{"formula": "1T-tantalum diselenide", "xc": "r2SCAN-L", "density of states within about 0.2 eV of the Fermi level [states/eV per atom]": 0.548, "mean Fermi velocity [10⁵ m/s]": 4.899}
{"formula": "Ru3V2Y", "sg": "P4/mmm, no. 123", "xc": "r²SCAN", "remark": "doubtful: the average over energy may be far from the value at the Fermi level itself, and can even change the other way", "density of states within about 0.2 eV of the Fermi level [states/eV per atom]": 0.779}
{"formula": "Lu3Si7", "sg": "Cmmm, no. 65", "xc": "v2-sregTM", "density of states within about 0.2 eV of the Fermi level [states/eV per atom]": 0.232}
{"formula": "MnWCaP2", "sg": "I-4m2, no. 119", "xc": "optB86b-vdW", "density of states within about 0.2 eV of the Fermi level [states/eV per atom]": 0.652, "spin polarisation near the Fermi level [%]": -0.14, "largest spin moment on one atom [μB]": 2.245}
{"formula": "FeCo5Li2", "sg": "I4/mmm", "case": "on the lattice of FeCo5Zn2", "xc": "GGA-PBEsol", "density of states within about 0.2 eV of the Fermi level [states/eV per atom]": 1.075, "spin polarisation near the Fermi level [%]": -68.56, "largest spin moment on one atom [μB]": 2.466, "magnetocrystalline anisotropy (positive for an easy axis) [meV/atom]": -0.127, "magnetocrystalline anisotropy per volume (positive for an easy axis) [MJ/m³]": -1.835, "orbital moment of the most magnetic element [μB]": 0.047}
{"formula": "Ir3B2", "sg": "Imma, no. 74", "xc": "SG4", "density of states within about 0.2 eV of the Fermi level [states/eV per atom]": 0.355}
{"formula": "La5SbBi4", "sg": "I4/m, no. 87", "xc": "HSE", "density of states within about 0.2 eV of the Fermi level [states/eV per atom]": 0.076}
{"formula": "InB3P3As", "sg": "Cm, no. 8", "case": "at p = 4 GPa", "xc": "LDA", "density of states within about 0.2 eV of the Fermi level [states/eV per atom]": 0.059}
{"formula": "GaIn2P3", "sg": "Immm, no. 71", "xc": "r2SCAN+D4", "density of states within about 0.2 eV of the Fermi level [states/eV per atom]": 0.514}
{"formula": "RhPtW6", "sg": "P4/mmm, no. 123", "case": "-1% uniaxial strain parallel to [001]", "xc": "MS0", "density of states within about 0.2 eV of the Fermi level [states/eV per atom]": 0.852}
{"formula": "PdPt4Fe5", "sg": "Pmmm, no. 47", "xc": "GGA-PBEsol", "density of states within about 0.2 eV of the Fermi level [states/eV per atom]": 0.636, "spin polarisation near the Fermi level [%]": -40.69, "largest spin moment on one atom [μB]": 2.944}
{"formula": "titanium monoselenide", "sg": "Pnma, no. 62", "xc": "TM", "density of states within about 0.2 eV of the Fermi level [states/eV per atom]": 0.563}